r2SCAN gives AuNi2Si (Fm-3m) an average volume per atom of 12.5 Å^3/atom.
PBEsol predicts that MgCd5 (P-62m) has a mass density of 7.859 g cm⁻³, an avg. NN distance rNN of 3.003 Å, a lattice parameter a of 5.204 Å, a unit cell dimension c of 5.283 Å, a mean separation ⟨d⟩ between cadmium and its 12 closest neighbors of 3.082 Å and a mean separation ⟨d⟩ between magnesium and its 12 closest neighbors of 3.084 Å.
PBEsol gives Ru2MoNi (P-6m2) a mass density of 11.18 g cm⁻³, an avg. NN distance rNN of 2.580 Å, a lattice parameter a of 2.703 Å, a unit cell dimension c of 8.374 Å and an average Mo-site bond length (12 nearest neighbors) of 2.689 Å.
PBEsol on HSE06 bands+SOC gives antifluorite K2Te (at a pressure of 3 GPa) a directionally averaged electron mobility at 300 K of 100.6 cm2/V·s.